Computed values

With PET-OMat-S (machine-learned potential), we obtain for CsMgCuSe2 (space group Cmme) a cell volume per atom of 30 A^3/atom. Calculations on AgAsSr2 (space group R-3m, No. 166) with PET-OMat-S (machine-learned potential) yield a formation energy per atom of -0.7 eV atom⁻¹. With HSE06, we obtain for CaPt3Cu2 (space group P6/mmm) a cell volume per atom of 17 A^3/atom. Calculations on CuO4Sr2 (space group I4/mmm, No. 139) with HSE06 (remark: without LO-TO splitting) yield a highest optical phonon frequency at Γ of 533 cm-1.